Computed values

| Compound | Theory | Result | measured |
|---|---|---|---|
| tetragonal SrO2 (001)/cubic PbTe (100) heterojunction | r2SCAN+rVV10 with HSE06 band edges | valence band offset Ev(SrO2) − Ev(PbTe) -1.65 eV; conduction band offset Ec(SrO2) − Ec(PbTe) 2.67 eV | - |
| rhombohedral BaTiO3 (11-20)/orthorhombic PtO2 (010) heterojunction, lattice match 3 | r2SCAN+rVV10 with HSE06 band edges | valence band offset Ev(BaTiO3) − Ev(PtO2) -0.938 eV; conduction band offset Ec(BaTiO3) − Ec(PtO2) 0.615 eV | - |
| cubic GaSb (100)/tetragonal Bi2OS2 (001) heterojunction | r2SCAN+rVV10 with HSE06 band edges | valence band offset Ev(GaSb) − Ev(Bi2OS2) 1.47 eV; conduction band offset Ec(GaSb) − Ec(Bi2OS2) 1.15 eV | - |
| P-3m1 CaMg2Sb2(0001) on P-3m1 SrMg2Bi2(0001), fit 2 | r2SCAN+rVV10 with HSE06 band edges | valence band offset Ev(CaMg2Sb2) − Ev(SrMg2Bi2) -0.682 eV; conduction band offset Ec(CaMg2Sb2) − Ec(SrMg2Bi2) -0.0720 eV | - |
| tetragonal Sr2TiO4 (001)/tetragonal BaTiO3 (100) heterojunction | r2SCAN+rVV10 with HSE06 band edges | valence band offset Ev(Sr2TiO4) − Ev(BaTiO3) -0.325 eV; conduction band offset Ec(Sr2TiO4) − Ec(BaTiO3) -0.0747 eV | - |
| cubic CdSe (110)/cubic Rb2O (111) heterojunction | r2SCAN+rVV10 with HSE06 band edges | valence band offset Ev(CdSe) − Ev(Rb2O) -1.26 eV; conduction band offset Ec(CdSe) − Ec(Rb2O) -2.62 eV | - |
| P42/nmc HfO2(100) on P42/nmc ZrO2(100), fit 3 | r2SCAN+rVV10 with HSE06 band edges | valence band offset Ev(HfO2) − Ev(ZrO2) 0.172 eV; conduction band offset Ec(HfO2) − Ec(ZrO2) 0.784 eV | - |
| cubic CdTe (110)/monoclinic V2O5 (001) heterojunction | r2SCAN+rVV10 with HSE06 band edges | valence band offset Ev(CdTe) − Ev(V2O5) 2.44 eV; conduction band offset Ec(CdTe) − Ec(V2O5) 0.902 eV | - |
| P-3m1 MgAl2C2(10-11) on Pnma LaFeO3(100) | r2SCAN+rVV10 with HSE06 band edges | valence band offset Ev(MgAl2C2) − Ev(LaFeO3) 2.29 eV; conduction band offset Ec(MgAl2C2) − Ec(LaFeO3) 1.16 eV | - |
| orthorhombic Au2O3 (010)/layered LiNbO2 (0001) heterojunction | r2SCAN+rVV10 with HSE06 band edges | valence band offset Ev(Au2O3) − Ev(LiNbO2) -0.963 eV; conduction band offset Ec(Au2O3) − Ec(LiNbO2) -0.821 eV | - |
| tetragonal GeO2 (101)/orthorhombic CsS (010) heterojunction, lattice match 2 | r2SCAN+rVV10 with HSE06 band edges | valence band offset Ev(GeO2) − Ev(CsS) -1.94 eV; conduction band offset Ec(GeO2) − Ec(CsS) -0.897 eV | - |
| polar orthorhombic ZrO2 (110)/cubic Cs2SnCl6 (110) heterojunction | r2SCAN+rVV10 with HSE06 band edges | valence band offset Ev(ZrO2) − Ev(Cs2SnCl6) 0.892 eV; conduction band offset Ec(ZrO2) − Ec(Cs2SnCl6) 2.47 eV | - |
| hexagonal AlN (11-20)/hexagonal ZnO (11-20) heterojunction, lattice match 2 | r2SCAN+rVV10 with HSE06 band edges | valence band offset Ev(AlN) − Ev(ZnO) 0.0859 eV; conduction band offset Ec(AlN) − Ec(ZnO) 3.21 eV | the interface of AlN with ZnO: valence band offset 0.4 eV (in size, film, ZnO grown by plasma-enhanced MBE, XPS), conduction band offset 3.3 eV (AlN's edge is the higher, film, ZnO grown by plasma-enhanced MBE, XPS) |
| monoclinic Ga4GeO8 (001)/cubic perovskite RbGeI3 (100) heterojunction | r2SCAN+rVV10 with HSE06 band edges | valence band offset Ev(Ga4GeO8) − Ev(RbGeI3) -5.35 eV; conduction band offset Ec(Ga4GeO8) − Ec(RbGeI3) -1.46 eV | - |
| cubic BeSe (110)/cubic K2Se (111) heterojunction | r2SCAN+rVV10 with HSE06 band edges | valence band offset Ev(BeSe) − Ev(K2Se) -2.32 eV; conduction band offset Ec(BeSe) − Ec(K2Se) -1.94 eV | - |
| cation-ordered rock-salt Li3NbO4 (100)/tetragonal Ba3TiS5 (001) heterojunction | r2SCAN+rVV10 with HSE06 band edges | valence band offset Ev(Li3NbO4) − Ev(Ba3TiS5) -3.03 eV; conduction band offset Ec(Li3NbO4) − Ec(Ba3TiS5) 0.248 eV | - |